Computed values

We ran HSE06 on r2SCAN geometries on an O atom (neighbours Ga at 1.88 Å (which has 5 O), In at 2.16 Å (5 O), In at 2.20 Å (5 O), Ga at 2.20 Å (5 O); 1.39 Å from the defect) at an O vacancy (charge 0; the missing O was bonded to 2 In and 2 Ga; nearest metals In at 1.8 Å, Ga at 2.1 Å, Ga at 2.1 Å, In at 2.6 Å and Ga at 3.3 Å) in indium gallium oxide (amorphous, 1 In per 2 Ga) (remark: such values missed their lab check; a learned potential made the glass; the sign means little, as η is near 1) and found that its quadrupole coupling C_Q of ¹⁷O is -1.84 MHz and its field-gradient asymmetry η is 0.95.
We ran HSE06 on r2SCAN geometries on an O atom (of a hydroxyl; neighbours Zn at 1.98 Å (which has 3 O), In at 2.30 Å (6 O), Zn at 2.40 Å (5 O); H at 0.991 Å; 0.99 Å from the defect) at interstitial H (charge -1; as a hydroxyl; nearest metals Zn at 2.3 Å, In at 2.5 Å, Zn at 2.5 Å, Zn at 2.7 Å and In at 3.0 Å) in indium zinc oxide (amorphous, 1 In per 1 Zn) (remark: such values missed their lab check; a learned potential made the glass; it may ionize in a larger cell; metals trap two of the electrons, and in HSE06 such forms are almost never as stable as charge +1; includes a lasting rearrangement of the glass) and found that its quadrupole coupling C_Q of ¹⁷O is 5.45 MHz and its field-gradient asymmetry η is 0.65.
We ran r2SCAN with semicore states on an O atom (bonded to 1 In and 2 Ga at 1.80 to 2.07 Å) in amorphous In-Ga oxide (In:Ga = 1:5) (defect-free, quenched sample 8) (remark: such values missed their lab check; a learned potential made the glass) and found that its quadrupole coupling C_Q of ¹⁷O is 4.97 MHz.
We ran r2SCAN on an O atom (bonded to 1 Ga and 3 Zn; 2.89 Å from the defect) at an O vacancy holding two H (charge +2; as one H on metal and a hydroxyl; the missing O was bonded to 4 Zn; nearest metals Zn at 1.8 Å, Zn at 1.9 Å, Zn at 2.1 Å, Zn at 2.4 Å and Zn at 3.4 Å) in gallium zinc oxide (amorphous, 1 Ga per 2 Zn) (remark: such values missed their lab check; a learned potential made the glass) and found that its quadrupole coupling C_Q of ¹⁷O is 3.69 MHz and its field-gradient asymmetry η is 0.33.
When an O atom (bonded to 2 Ga and 1 Zn; 3.14 Å from the defect) at interstitial H (charge -1; as a hydroxyl; nearest metals Ga at 2.5 Å, In at 2.7 Å, In at 3.0 Å, Ga at 3.1 Å and Zn at 3.1 Å) in amorphous indium gallium zinc oxide with an atomic ratio of In:Ga:Zn = 1:2:1 is calculated with r2SCAN (remark: such values missed their lab check; a learned potential made the glass; it may ionize in a larger cell; metals trap two of the electrons, and in HSE06 such forms are almost never as stable as charge +1), the quadrupole coupling C_Q of ¹⁷O is 5.10 MHz and the field-gradient asymmetry η is 0.74.
We ran LAK on r2SCAN geometries on an O atom (bonded to 1 In and 3 Ga; 3.78 Å from the defect) at interstitial H (charge -1; as H on metal; nearest metals In at 1.8 Å, In at 1.8 Å, Ga at 3.0 Å, Ga at 3.1 Å and In at 3.3 Å) in indium gallium oxide (amorphous, 2 In per 1 Ga) (remark: such values missed their lab check; a learned potential made the glass; usually not the lowest form at this charge; the sign means little, as η is near 1) and found that its quadrupole coupling C_Q of ¹⁷O is 1.94 MHz.
We ran LAK on r2SCAN geometries on an O atom (bonded to 1 In, 2 Ga and 1 Zn; to 1 In, 1 Ga and 1 Zn without the defect; 2.67 Å from the defect) at an O vacancy with one H 4.0 Å away (charge +1; as H on metal; the missing O was bonded to 1 In and 2 Zn; the metals nearest to the vacant site are Zn at 1.8 Å, In at 2.2 Å, Zn at 2.3 Å, In at 2.8 Å and Ga at 3.1 Å) in a-InGaZnO₄ model prepared by cooling at 270 K/ps (remark: such values missed their lab check; a learned potential made the glass; includes a lasting rearrangement of the glass) and found that its quadrupole coupling C_Q of ¹⁷O is -3.59 MHz.
When an O atom (bonded to 2 In and 1 Ga at 1.91 to 2.11 Å) in amorphous In-Ga-Zn oxide (In:Ga:Zn = 4:1:1) (defect-free, quenched sample 5) is calculated with LAK on r2SCAN geometries (remark: such values missed their lab check; a learned potential made the glass), the quadrupole coupling C_Q of ¹⁷O is 3.92 MHz.
When an O atom (bonded to 4 Zn; 3.24 Å from the defect) at an O vacancy holding two H (charge 0; as two H on metals; the missing O was bonded to 4 Zn; nearest metals Zn at 2.0 Å, Zn at 2.1 Å, Zn at 2.4 Å, Zn at 2.8 Å and Zn at 2.9 Å) in gallium zinc oxide (amorphous, 1 Ga per 5 Zn) is calculated with LAK on r2SCAN geometries (remark: such values missed their lab check; a learned potential made the glass; includes a lasting rearrangement of the glass), the quadrupole coupling C_Q of ¹⁷O is 2.69 MHz.
We ran r2SCAN on an O atom (bonded to 4 In; 2.82 Å from the defect) at interstitial H (charge -1; as H on metal; nearest metals In at 1.8 Å, In at 2.1 Å, In at 2.8 Å, In at 3.1 Å and In at 3.2 Å) in indium zinc oxide (amorphous, 5 In per 1 Zn) (remark: such values missed their lab check; a learned potential made the glass; usually not the lowest form at this charge) and found that its quadrupole coupling C_Q of ¹⁷O is -2.54 MHz and its field-gradient asymmetry η is 0.33.
We ran r2SCAN on an O atom (bonded to 3 Ga; 2.72 Å from the defect) at interstitial H (charge -1; as H on metal; nearest metals Ga at 1.6 Å, Ga at 3.3 Å, Ga at 3.4 Å, Ga at 3.5 Å and Ga at 3.5 Å) in gallium zinc oxide (amorphous, 2 Ga per 1 Zn) (remark: such values missed their lab check; a learned potential made the glass; usually not the lowest form at this charge) and found that its quadrupole coupling C_Q of ¹⁷O is 6.29 MHz and its field-gradient asymmetry η is 0.46.
We ran r2SCAN with semicore states on an O atom (bonded to 2 In and 1 Zn at 1.91 to 2.10 Å) in amorphous In-Zn oxide (In:Zn = 1:2) (defect-free, quenched sample 5) (remark: such values missed their lab check; a learned potential made the glass) and found that its quadrupole coupling C_Q of ¹⁷O is 4.84 MHz.
We ran HSE06 on r2SCAN geometries on an O atom (bonded to 2 In and 2 Zn; 3.61 Å from the defect) at an O vacancy (charge 0; the missing O was bonded to 2 In and 2 Zn; nearest metals In at 1.7 Å, Zn at 1.7 Å, In at 2.4 Å, Zn at 2.7 Å and Zn at 3.1 Å) in amorphous indium gallium zinc oxide with an atomic ratio of In:Ga:Zn = 5:1:6 (remark: such values missed their lab check; a learned potential made the glass) and found that its quadrupole coupling C_Q of ¹⁷O is 1.96 MHz.
We ran LAK on r2SCAN geometries on an O atom (bonded to 1 Ga and 3 Zn; 3.99 Å from the defect) at interstitial H (charge -1; as a hydroxyl; nearest metals Zn at 2.4 Å, Ga at 2.4 Å, Zn at 2.5 Å, Zn at 2.6 Å and Ga at 2.6 Å) in amorphous indium gallium zinc oxide with an atomic ratio of In:Ga:Zn = 1:3:6 (remark: such values missed their lab check; a learned potential made the glass; metals trap two of the electrons, and in HSE06 such forms are almost never as stable as charge +1; includes a lasting rearrangement of the glass) and found that its quadrupole coupling C_Q of ¹⁷O is 2.21 MHz.
When an O atom (neighbours Ga at 1.81 Å (which has 4 O), Ga at 1.89 Å (5 O), Ga at 2.03 Å (5 O); 2.26 Å from the defect) at an O vacancy (charge +2; the missing O was bonded to 3 Ga; nearest metals Ga at 2.2 Å, Ga at 2.5 Å, Ga at 2.6 Å, Ga at 3.1 Å and Zn at 3.1 Å) in gallium zinc oxide (amorphous, 5 Ga per 1 Zn) is calculated with LAK on r2SCAN geometries (remark: such values missed their lab check; a learned potential made the glass), the quadrupole coupling C_Q of ¹⁷O is 4.57 MHz and the field-gradient asymmetry η is 0.63.
When an O atom (bonded to 1 In and 2 Ga; 3.64 Å from the defect) at an O vacancy (charge 0; the missing O was bonded to 1 In and 2 Ga; nearest metals Ga at 1.6 Å, Ga at 1.6 Å, In at 2.3 Å, Ga at 3.5 Å and Ga at 3.8 Å) in amorphous In-Ga-Zn oxide (In:Ga:Zn = 2:3:1) is calculated with HSE06 on r2SCAN geometries (remark: such values missed their lab check; a learned potential made the glass), the quadrupole coupling C_Q of ¹⁷O is 3.33 MHz.
We ran LAK on r2SCAN geometries on an O atom (bonded to 2 Ga and 2 Zn; 3.30 Å from the defect) at an O vacancy holding one H (charge -1; as H on metal; the missing O was bonded to 1 Ga and 2 Zn; nearest metals Ga at 1.7 Å, Zn at 2.0 Å, Zn at 2.3 Å, Zn at 2.8 Å and Ga at 3.6 Å) in gallium zinc oxide (amorphous, 1 Ga per 1 Zn) (remark: such values missed their lab check; a learned potential made the glass; it may ionize in a larger cell; metals trap two of the electrons) and found that its quadrupole coupling C_Q of ¹⁷O is -1.70 MHz.
When an O atom (bonded to 2 In, 1 Ga and 1 Zn; 3.22 Å from the defect) at an O vacancy (charge +2; the missing O was bonded to 1 In, 2 Ga and 1 Zn; nearest metals Zn at 2.4 Å, Ga at 2.5 Å, In at 2.8 Å, Ga at 2.9 Å and Ga at 3.5 Å) in amorphous indium gallium zinc oxide with an atomic ratio of In:Ga:Zn = 3:2:1 is calculated with HSE06 on r2SCAN geometries (remark: such values missed their lab check; a learned potential made the glass), the quadrupole coupling C_Q of ¹⁷O is -2.98 MHz.
We ran HSE06 on r2SCAN geometries on an O atom (bonded to 4 In; 3.57 Å from the defect) at interstitial H (charge -1; as a hydroxyl; nearest metals In at 2.5 Å, In at 2.5 Å, In at 2.6 Å, In at 2.8 Å and In at 3.2 Å) in indium gallium oxide (amorphous, 3 In per 1 Ga) (remark: such values missed their lab check; a learned potential made the glass; metals trap two of the electrons, and in HSE06 such forms are almost never as stable as charge +1; includes a lasting rearrangement of the glass) and found that its quadrupole coupling C_Q of ¹⁷O is -1.15 MHz.
We ran LAK on r2SCAN geometries on an O atom (bonded to 3 In and 1 Zn at 2.08 to 2.24 Å) in indium zinc oxide (amorphous, 2 In per 1 Zn) (quenched, defect-free, sample ID 4) (remark: such values missed their lab check; a learned potential made the glass) and found that its quadrupole coupling C_Q of ¹⁷O is -3.08 MHz.
We ran r2SCAN on an O atom (bonded to 2 In and 2 Zn; 2.97 Å from the defect) at an O vacancy holding one H (charge -1; as H on metal; the missing O was bonded to 3 In and 1 Ga; nearest metals In at 2.0 Å, Ga at 2.1 Å, In at 2.2 Å, In at 2.2 Å and Zn at 3.3 Å) in amorphous indium gallium zinc oxide with an atomic ratio of In:Ga:Zn = 3:1:2 (remark: such values missed their lab check; a learned potential made the glass; it may ionize in a larger cell; metals trap two of the electrons, and in HSE06 such forms are almost never as stable as charge +1) and found that its quadrupole coupling C_Q of ¹⁷O is 2.40 MHz and its field-gradient asymmetry η is 0.73.
When an O atom (bonded to 1 In, 1 Ga and 1 Zn; 3.09 Å from the defect) at interstitial H (charge -1; as a hydroxyl; nearest metals Ga at 2.3 Å, Zn at 2.6 Å, Ga at 2.6 Å, In at 2.8 Å and Zn at 2.9 Å) in amorphous indium gallium zinc oxide with an atomic ratio of In:Ga:Zn = 1:4:1 is calculated with LAK on r2SCAN geometries (remark: such values missed their lab check; a learned potential made the glass; metals trap two of the electrons, and in HSE06 such forms are almost never as stable as charge +1; includes a lasting rearrangement of the glass), the quadrupole coupling C_Q of ¹⁷O is 4.04 MHz.
When an O atom (bonded to 2 In and 2 Ga; 3.00 Å from the defect) at interstitial H (charge -1; as a hydroxyl; nearest metals In at 2.4 Å, Ga at 2.6 Å, In at 2.8 Å, Ga at 3.1 Å and Ga at 3.3 Å) in indium gallium oxide (amorphous, 1 In per 1 Ga) is calculated with LAK on r2SCAN geometries (remark: such values missed their lab check; a learned potential made the glass; metals trap two of the electrons, and in HSE06 such forms are almost never as stable as charge +1), the quadrupole coupling C_Q of ¹⁷O is -2.47 MHz.
When an O atom (bonded to 1 In and 2 Zn; 3.04 Å from the defect) at an O vacancy (charge +2; the missing O was bonded to 2 In and 2 Zn; nearest metals Zn at 2.1 Å, In at 2.3 Å, In at 2.3 Å, Zn at 2.4 Å and Zn at 3.5 Å) in amorphous indium gallium zinc oxide with an atomic ratio of In:Ga:Zn = 2:1:3 is calculated with HSE06 on r2SCAN geometries (remark: such values missed their lab check; a learned potential made the glass), the quadrupole coupling C_Q of ¹⁷O is 5.23 MHz.
We ran HSE06 on r2SCAN geometries on an O atom (bonded to 4 Zn; 2.88 Å from the defect) at interstitial H (charge -1; as H on metal; nearest metals Zn at 1.7 Å, In at 1.9 Å, Zn at 2.2 Å, In at 2.5 Å and Zn at 2.9 Å) in indium zinc oxide (amorphous, 1 In per 3 Zn) (remark: such values missed their lab check; a learned potential made the glass; usually not the lowest form at this charge) and found that its quadrupole coupling C_Q of ¹⁷O is -2.73 MHz.
We ran r2SCAN on an O atom (bonded to 1 In and 3 Zn; 3.10 Å from the defect) at interstitial H (charge -1; as H on metal; nearest metals In at 1.8 Å, Zn at 1.8 Å, Zn at 2.8 Å, Zn at 2.9 Å and Zn at 3.0 Å) in indium zinc oxide (amorphous, 1 In per 5 Zn) (remark: such values missed their lab check; a learned potential made the glass; usually not the lowest form at this charge) and found that its quadrupole coupling C_Q of ¹⁷O is -2.13 MHz and its field-gradient asymmetry η is 0.69.
When an O atom (bonded to 3 In and 1 Zn at 2.03 to 2.41 Å) in amorphous indium gallium zinc oxide with an atomic ratio of In:Ga:Zn = 2:1:2 (quenched, defect-free, sample ID 6) is calculated with LAK on r2SCAN geometries (remark: such values missed their lab check; a learned potential made the glass), the quadrupole coupling C_Q of ¹⁷O is 2.03 MHz.